Mn2O6Sc in P-31m, trigonal, temperature: 300 by Boltzmann equation in PET-OMat, on a structure that the potential relaxed and DFT didn't -> mean width of the phonons, as a share of their frequency, at 300 K by the Boltzmann equation in a learned potential 1.20 %, share of the lattice thermal conductivity that is tunnelling between modes at 300 K by the Boltzmann equation in a learned potential 3.00 %, share of the heat-carrying phonons' scattering that is by four-phonon collisions at 300 K by the Boltzmann equation in a learned potential 5.0 %, free path beyond which half of the heat is carried at 300 K by the Boltzmann equation in a learned potential 22.4 nm